Calculated properties

Calculations on Bi₂Fe (space group I4/mcm) with DFT (r2SCAN) yield a largest atomic magnetic moment of 2.98 μ_B, a saturation magnetisation μ_0M_s of 0.00 T, a magnitude of the spin polarisation P at the Fermi energy of 0.0 % and an energy by which FM order is favored over the best competing order of -16 meV per magnetic atom.

With DFT (r2SCAN), we obtain for FeAs₂ (space group I4/mcm) a largest atomic magnetic moment of 2.84 μ_B, a saturation magnetisation μ_0M_s of 0.67 T, a magnitude of the spin polarisation P at the Fermi energy of 16 % and an energy by which FM order is favored over the best competing order of 57 meV per magnetic atom.

Calculations on Nb4FeSi (space group P4/mcc) with DFT (r2SCAN) yield a largest atomic magnetic moment of 1.86 μ_B, a saturation magnetisation μ_0M_s of 0.00 T, a magnitude of the spin polarisation P at the Fermi energy of 0.0 % and an energy by which FM order is favored over the best competing order of -19 meV per magnetic atom.